First-principles data

trigonal Ta2W2MoN5 (P3m1), under biaxial strain of +1.6% in the (0001) plane by PBEsol → lattice constant a 2.931 Å, lattice constant c 14.14 Å, density 14.13 g/cm³, mean distance to the nearest neighbour 2.192 Å, shortest distance from W to its first shell of neighbours 2.164 Å, longest distance from W to its first shell of neighbours 2.214 Å
MnFe2Co3 (Pmmm) by MEAM (force field) → volume 11.5 Å³ per atom
SnO2 (Pccn) by r2SCAN → mean electron effective mass 0.22 electron masses [measured: SnO2 (P42/mnm): electron mass = 0.3 m_e (density-of-states)]
monoclinic Zn4S3O (Cm), under biaxial strain of -2.4% in the (010) plane by PET-OMAD-S (machine-learned potential) → volume 16.7 Å³ per atom